Compound; Space group; Case; Functional; Remark; Result
Ba10CaLa; I4/mmm; +2% biaxial strain in the (100) plane; MACE-MPA-0 (machine-learned potential); without LO-TO splitting; highest zone-center phonon 110 cm⁻¹
calcium copper arsenide CaCu4As2; R-3m, No. 166; +4.5% shear strain between [0001] and [1-100]; HISS; -; calculated band gap 0.00 eV
CaAuCu4 intermetallic; F-43m, No. 216; -; r2SCAN meta-GGA; -; "density of states within about 0.2 eV of the Fermi level 0.460 states/eV per atom; Drude plasma energy (mean over directions) 5.249 eV; resistivity times mean free path, ρλ (mean over directions) 12.11 10⁻¹⁶ Ω m²"
La2Co2RhNi intermetallic; C2/m, No. 12; -; DFT (PBEsol); -; volume 16.1 Å³ per atom
VPtGa intermetallic; F-43m, No. 216; -; DFT-LDA; -; calculated smallest direct gap 0.280 eV
V3Cu2 intermetallic; I4/mmm, No. 139; at 3 GPa; vdW-DF3-opt1; -; density of states within about 0.2 eV of the Fermi level 0.723 states/eV per atom
MgPtAgIn intermetallic; F-43m, No. 216; on the lattice of MgPtCuIn; HSE06 hybrid DFT; -; calculated band gap 0.00 eV
rubidium copper zinc selenide RbCuZnSe2; Cmme, No. 67; -; DFT-LDA; doubtful: it includes the strain energy of another functional's geometry; formation energy -0.61 eV per atom
trigonal BaSi2; P-3m1, No. 164; at 6 GPa; r2SCAN meta-GGA; -; change in volume -8.983 %
Rb2Ca2SbBi; P4mm; on the lattice of K2Ca2SbBi; r2SCAN meta-GGA; -; "mean distance to the nearest neighbour 3.312 Å; mean distance from the Rb site to its first shell of neighbours 3.637 Å"
barium lead vanadium oxide Ba2PbV6O18; C222, No. 21; -; vdW-DF2; doubtful: it includes the strain energy of another functional's geometry; energy of mixing from BaV2O6 and PbV2O6 in the C222 structure 1.173 meV/atom
Be3 S5 Se1 Zn3; P3m1, No. 156; -; DFT-LDA; doubtful: it includes the strain energy of another functional's geometry; formation energy -0.93 eV per atom
ordered Mg0.5Hg0.25Zn0.25S; P3m1, No. 156; at 2 GPa; DFT (PBEsol); -; volume 21.7 Å³ per atom
ordered Ga0.5Al0.5N; R-3m, No. 166; at 3 GPa; DFT (PBEsol); -; "lowest optical phonon at the zone centre (negative if imaginary) 138.1 cm⁻¹; mean lattice thermal conductivity at 300 K 13.61 W/(m K); lattice thermal conductivity across the c axis at 300 K 15.55 W/(m K); lattice thermal conductivity along the c axis at 300 K 9.735 W/(m K); mean lattice thermal conductivity at 300 K with a single isotope of each element 13.70 W/(m K)"
strontium calcium tin oxide SrCaSn3O8; Cm, No. 8; -; r2SCAN+D3(BJ)-ATM; -; volume 14.3 Å³ per atom
H1 Na1 S1; Cmcm, No. 63; -; HSE06 hybrid DFT; -; volume 17.2 Å³ per atom
ordered CdMnSe0.5Te1.5; P3m1, No. 156; -; DFT (PBEsol); not the ground state; lowest optical phonon at the zone centre (negative if imaginary) 23.12 cm⁻¹
Zr4AgGa intermetallic; I422, No. 97; -; HSE06 hybrid DFT; -; volume 20.8 Å³ per atom
S3 Te1 V1 Zr1; P3m1, No. 156; -; DFT-LDA; -; "density of states within about 0.2 eV of the Fermi level 0.612 states/eV per atom; spin polarisation near the Fermi level 21.14 %; largest spin moment on one atom 0.972 μB"
scandium tantalum oxide ScTaO4; P21/c, No. 14; -; evGW0@r2SCAN; -; calculated smallest direct gap 4.471 eV
hafnium tin sulfide HfSnS4; P3m1, No. 156; -0.75% biaxial strain in the (0001) plane; r2SCAN+D3(BJ); -; "energy relative to the unstrained cell 1.500 meV/atom; mean in-plane stress, positive in tension -1.332 GPa"
Sc2ZrAgCu2Al3; Amm2; -; r2SCAN+SOC; -; density of states within about 0.2 eV of the Fermi level 0.611 states/eV per atom
B2 O6 Pb1 Sn1; R-3, No. 148; +3% uniaxial strain along [0001]; r2SCAN0+SOC; -; calculated smallest direct gap 6.239 eV
Mg1 Pb1 S4 Sn1 Zn1; P2/m, No. 10; -; r2SCAN meta-GGA; -; "density 5.331 g/cm³; mean distance to the nearest neighbour 2.688 Å; lattice constant a 6.724 Å; lattice constant b 3.870 Å; lattice constant c 6.888 Å; β of the conventional cell 109.1 °"